## Ti2Pb (P6_3/mmc)
r2SCAN results
magnetic moment: 0.00 μB/atom

## Mn2HgCd (Fm-3m)
r2SCAN results
highest magnetic moment on any atom: 4.20 Bohr magnetons
net magnetization: 0.00 T
absolute value of the spin polarization at EF: 0.00 %
E(lowest non-FM order) − E(FM): -25 meV per magnetic atom